Computed values

1. O diffusion along the Σ3 (112)[1-10] symmetric tilt grain boundary in bcc Nb: RPBE (remark: the same calculation in r2SCAN missed its lab check) E$_{segr}$ vs the solute in its ground-state site in bulk Nb (<0 = bound) -0.24 eV
2. hydroxylated α-Al2O3(1-102), with 4.1 terminal OH and 4.1 bridging OH per nm², after replacing 8.2 OH per nm² by Cl, removal of one surface atom as AlCl3(g), periodic surface cell, 1.22 nm² in area: HSE06//r²SCAN+rVV10 (remark: not checked against measurements; a rebuilt layer, which a real surface needn't reach; an upper bound; the starting surface has a lower form) removal energy at the easiest site found, with any ligands taken from the surface 2.64 eV
3. CaF$_2$ in Fm$\bar{3}$m, no. 225, F$_{\mathrm{i}}$, total magnetic moment 0 μB for q = +1 and 1 μB for q = 0: r²SCAN (remark: the spin is unsure; may be a broken-symmetry spin state; one charge would lose its carrier to a band; this method missed its lab check) (0/+) defect level above the top of the valence band -0.15 eV, (0/+) defect level below the bottom of the conduction band 8.18 eV
4. m-HfO$_2$, Cd$_{\mathrm{Hf}}$, charge -1, spin 1/2, about C1 symmetry, nucleus: O with 3 Hf at 2.07 to 2.15 Å, 2.39 Å from the atom with the most spin: HSE (remark: this charge is never the stable one) ¹⁷O isotropic hyperfine coupling constant -32.1 MHz, anisotropic part b of the ¹⁷O hyperfine interaction (A∥ = a$_{iso}$ + 2b) -30.9 MHz, ¹⁷O quadrupolar coupling constant C$_Q$ -2.49 MHz, asymmetry parameter of the electric-field-gradient (EFG) tensor 0.47, atomic spin population (Voronoi partitioning) 0.184 electrons, atomic s spin population ρ$_s$ (PAW sphere) 0.005 electrons
5. GeSe (amorphous), one He atom: r²SCAN+rVV10 (remark: not checked against measurements; a learned potential made the glass) energy barrier for permeation from the gas phase to the highest saddle point on the most favourable path through the glass, median across 5 simulation cells 0.64 eV, permeation activation energy E$_P$ including zero-point energy (highest point of the easiest path across the glass, gas-phase reference, 5-cell median) 0.70 eV, activation energy for diffusion, from the most stable site to the top of the easiest path through the glass (median of 5 cells) 0.58 eV, E$_{top}$ − E$_{site}$ for diffusion, ZPE included (highest point of the easiest path through the glass above the lowest-energy site, 5-cell median) 0.60 eV
6. gaseous Ru(C2H4)(CO)4⁻, doublet, in loosely held pieces, anion of: tetracarbonyl(ethylene)ruthenium: ωB97X-D3(BJ) zero-point energy 2.267 eV
7. bare NiAl(110), surface Al atom (bonded to 6 Ni and 2 Al, and to O of the adsorbate; 0.2 Å above the adsorbate-free surface's top heavy atom) beside intact adsorbed WOCl4, coverage 1.08 per nm²: r²SCAN+rVV10 (remark: partly dissociated, with a bond stretched by over 18%) shortest Al–Ni bond 2.46 Å, d$_{max}$(Al–Ni) 2.65 Å, length of the shortest aluminum–aluminum bond 2.86 Å, longest Al-Al bond distance 2.91 Å, distance from surface Al to the bonded O atom of the adsorbate 1.92 Å
8. Ta in Im$\bar{3}$m, no. 229, randomly distributed Cu_Ta substitutional defects, concentration of 6.0 per 100 host sites: GGA-PBEsol shortest Cu–Cu distance 2.69 Å, minimum interatomic distance r$_{min}$ for Cu-Ta pairs 2.70 Å, shortest Ta–Ta distance 2.74 Å
9. Rh in Fm$\bar{3}$m, no. 225, decohesion at a (111) layer of osmium atoms substituting for rhodium, Γ_Os = 4.0 nm⁻² (1 per 4 primitive 2D cells), cell charge q = 0, cleaved between atomic planes spaced by 2.19 Å: r²SCAN (remark: r2SCAN probably overstates the clean faces' magnetism) rigid decohesion energy at an opening of 0.25 Å 0.481 J/m², rigid decohesion energy at an opening of 0.45 Å 1.189 J/m², rigid decohesion energy at an opening of 0.65 Å 1.919 J/m², rigid decohesion energy at an opening of 0.9 Å 2.719 J/m², rigid decohesion energy at an opening of 1.4 Å 3.819 J/m², rigid decohesion energy at an opening of 2.2 Å 4.576 J/m²
10. excess Ta atom in non-crystalline W$_{50}$Si$_{20}$N$_{30}$, initial guess: largest voids, structure relaxed, mean across sites: PBEsol on r²SCAN geometries (remark: the same calculation in r2SCAN missed its lab check; a learned potential made the glass; other atoms move most in some hops; an estimate, as the glass settled further at some sites; a lower path may be missing; some hops don't start from their lowest state; single hops understate the barrier to diffusion) saddle-point solution energy of the lowest-barrier hop vs. bulk Ta 1.46 eV
11. hydroxylated wurtzite ZnO(0001), with 5.6 bridging OH per nm², Cl atom (bonded to Zn of the surface) of reacted SiH2Cl2 (split into ClH2Si (on O) and Cl (on Zn)), coverage 0.92 per nm²: HSE06 ΔSCF on r²SCAN+rVV10 geometries (remark: not checked against measurements; the slab has an unscreened polarization field; other products may be lower) chemical shift ΔE$_b$ of the chlorine 2p3/2 binding energy relative to chlorine bonded to silicon in SiH$_2$Cl$_2$ vapour -4.97 eV
12. BiSbTe$_3$ in P2/m, no. 10, Ar$_{\mathrm{i}}$, ordered alloy, at the chemical-potential limit that minimizes the defect formation energy, μ_Ar = 0 eV referenced to the element: r²SCAN+rVV10 with HSE06 band edges (remark: an unsure finite-size correction; a lower state may be missing; not converged with the cell's size; not checked against measurements) ΔE$_f$(q = +2) with the Fermi energy at the VBM 2.72 eV, ΔE$_f$(q = 0) with the Fermi energy at the VBM 1.85 eV, energy of defect formation with the Fermi level at the gap centre 1.85 eV
13. α-In$_2$Se$_3$-type monolayer Ga$_2$SSe$_2$ (Se-Ga-S-Ga-Se, bottom to top), in a form with both metals fourfold, on its own relaxed lattice: r²SCAN+rVV10 (remark: not checked against measurements) energy relative to the polar phase 2.43 meV per 5-atom cell
14. unpassivated GaAs(110) surface, etch step *GaCl + HCl(g) → *GaCl-Cl + H (on 1 As), where Cl is shared with Ga (HCl splitting its H-Cl bond; once the site has reacted with 1 HCl), simulation box with 1.35 nm² in-plane area: RPBE//r²SCAN+rVV10 (remark: not checked against measurements; a barrierless path may exist; a higher saddle may lie on the way; a lower path may exist; the molecule first splits at other atoms; the saddle covers only a later part of the step; the saddle covers only part of the step) reverse activation barrier 0.18 eV
15. initially adsorbate-free p(2×2) buckled-dimer Si$_{0.5}$Ge$_{0.5}$(100), bearing 3.3 adsorbed H atoms per nm², removal of one surface atom as SiH4(g), periodic surface cell, 1.23 nm² in area: HSE06//r²SCAN+rVV10 (remark: not checked against measurements; an upper bound; one random arrangement of the alloy) removal energy at the easiest site found, with any ligands taken from the surface 4.59 eV
16. two-Hf-backed O dangling-bond trap near the amorphous HfO$_2$/single-layer MoS$_2$ interface, 1.4 Å into the amorphous HfO2 from interface 2, total charge 0, reaction: O-H + H′2 → O-H′ + HH′: r²SCAN+rVV10 (remark: one path at one site in one model; not checked against measurements) E$_a$ (forward) 1.26 eV, reverse energy barrier 1.29 eV, ΔE = E$_{final}$ − E$_{initial}$ -0.03 eV